DFT results

Task: estimate the DD-PBE0 on HSE06 geometries result for interstitial Pt in beta-silicon nitride (+1 charge state, S = 1/2, near-Ci symmetry).
Answer: total spin-up minus spin-down population of the N atoms 0.29 electrons, total spin-up minus spin-down population of the Pt atoms 0.70 electrons and total spin-up minus spin-down population of the Si atoms 0.00 electrons